DFT results

We ran LDA on perovskite-structured CaTiO₃ with 1 vacancy on the Ti sublattice and 2 on the O sublattice per 8 f.u. (stress-free, lowest-energy arrangement identified) (remark: not checked against measurements) and found that its energy relative to 0.875 perovskite CaTiO3 + 0.125 rock-salt CaO is 440.6 meV per formula unit.